{"formula": "wurtzite ZnO with Mg on 50% of the cation sites", "case": "stress-free, one quasi-random Zn24Mg24O48 cell, lowest unconstrained path found for polarization reversal in 48 formula units", "xc": "HSE06 on r²SCAN+rVV10 geometries", "theoretical band gap (at the transition state) [eV]": 3.77}
{"formula": "perovskite SrHfO3 with 1 N_O and 1 F_O substitutions in 8 formula units", "case": "lowest arrangement found, stress-free, space group P1", "xc": "HSE06 on r²SCAN+rVV10 geometries", "remark": "not checked against measurements", "theoretical band gap [eV]": 5.04}
{"formula": "wurtzite GaN with Gd on 8.33% of the cation sites", "case": "(0001) film at -2% biaxial strain, one quasi-random Ga44Gd4N48 cell, lowest unconstrained path found for polarization reversal in 48 formula units", "xc": "HSE06 on r²SCAN+rVV10 geometries", "remark": "4f levels left out", "theoretical band gap (at the transition state) [eV]": 3.10}
{"formula": "rutile-type TiO2 with 1 Zr substituted for Ti per 8 formula units", "case": "(101) film clamped to the lattice of MoO2, space group P1", "xc": "HSE06 on r²SCAN+rVV10 geometries", "remark": "not checked against measurements; for one orientation of the dopants", "theoretical band gap [eV]": 3.66}
{"formula": "Y-substituted GaN in the layered hexagonal phase, kept flat, with Y at 25% cation-site occupancy", "case": "stress-free, one quasi-random Ga36Y12N48 cell", "xc": "HSE06 on r²SCAN+rVV10 geometries", "remark": "this method missed its lab check", "theoretical band gap (counting any defect levels) [eV]": 2.24}
{"formula": "perovskite modification of SrTiO3", "case": "(110) film at 0% biaxial strain, space group R3c", "xc": "r²SCAN+rVV10", "remark": "not checked against measurements; its symmetry isn't settled", "theoretical band gap [eV]": 2.39}
{"formula": "(11-20)-oriented 180° domain wall in ZnSe with the wurtzite structure", "case": "the armchair inversion boundary, at -3% biaxial strain across the polar axis", "xc": "r²SCAN+rVV10", "remark": "not checked against measurements; small changes of the gap are unreliable", "theoretical band gap (of a single domain, on the supercell's k-mesh) [eV]": 1.89, "theoretical band gap (with the walls, on the supercell's k-mesh) [eV]": 1.96, "valence band edge relative to a single domain's [eV]": 0.00, "conduction band edge relative to a single domain's [eV]": 0.07}
{"formula": "antipolar Pbca phase of Hf0.5Zr0.5O2 with 6.25% Ce substitution on the cation sublattice", "case": "clamped to the polar phase's (111) plane at 0% biaxial strain, in its own lowest orientation, one quasi-random Hf15Zr15Ce2O64 cell", "xc": "PBEsol", "remark": "not checked against measurements", "theoretical band gap (counting any defect levels) [eV]": 2.22}
{"formula": "brookite TiO2 with 2 Al for Ti and 2 Sb for Ti in 8 formula units", "case": "lowest arrangement found, stress-free, space group P-1", "xc": "HSE06 on r²SCAN+rVV10 geometries", "remark": "not checked against measurements; the brookite cell's phonons weren't tested", "theoretical band gap [eV]": 4.15}
{"formula": "rutile TiO2", "case": "(100) film at 0% biaxial strain, space group P42/mnm", "xc": "DD-PBE0 on r²SCAN+rVV10 geometries", "remark": "not checked against measurements", "theoretical band gap [eV]": 3.00}
{"formula": "Gd/F co-substituted polar orthorhombic ZrO2, Gd at 6.25% of the cation sublattice and F at 3.12% of the anion sublattice", "case": "stress-free, one quasi-random Zr30Gd2O62F2 cell, uniform polarization reversal through the tetragonal structure", "xc": "HSE06 on r²SCAN+rVV10 geometries", "remark": "4f levels left out", "theoretical band gap (at the transition state) [eV]": 5.78}
{"formula": "antipolar o-ZrO2 (Pbca) with 12.5% In cation substitution compensated by 3.12% vacancies on the O sublattice", "case": "stress-free, one quasi-random Zr28In4O62 cell", "xc": "HSE06 on r²SCAN+rVV10 geometries", "remark": "not checked against measurements", "theoretical band gap (counting any defect levels) [eV]": 5.15}
{"formula": "180° DW on (100) in o-Hf0.5Zr0.5O2 (Pca21)", "case": "with the tetragonal pattern reversed and the polar layers in register, cations ordered in planes that alternate along c", "xc": "HSE06 on r²SCAN+rVV10 geometries", "remark": "not checked against measurements", "theoretical band gap (of a single domain, on the supercell's k-mesh) [eV]": 5.62, "theoretical band gap (with the walls, on the supercell's k-mesh) [eV]": 5.65, "valence band edge relative to a single domain's [eV]": -0.03, "conduction band edge relative to a single domain's [eV]": -0.01}
{"formula": "a 4-layer stack of BN in Ab Ca Bc Cb stacking", "case": "sites lettered from the bottom, anions in capitals", "xc": "optB86b-vdW", "remark": "not checked against measurements", "theoretical band gap [eV]": 4.18}
{"formula": "tetragonal P42/nmc ZrO2 with Ti substituting 6.25% of the cations", "case": "clamped to the polar phase's (111) plane at +3% biaxial strain, in its own lowest orientation, one quasi-random Zr30Ti2O64 cell", "xc": "r²SCAN+rVV10", "remark": "not checked against measurements; the tetragonal cell is distorted, and is tetragonal only on average", "theoretical band gap (counting any defect levels) [eV]": 3.85}
{"formula": "polar o-phase ZrO2 with Ge on 6.25% of cation sites, the dopants occupying neighbouring cation planes one after another, perpendicular to the Pca2_1 c axis", "case": "stress-free, Zr30Ge2O64 cell", "xc": "HSE06 on r²SCAN+rVV10 geometries", "remark": "not checked against measurements", "theoretical band gap (counting any defect levels) [eV]": 5.43}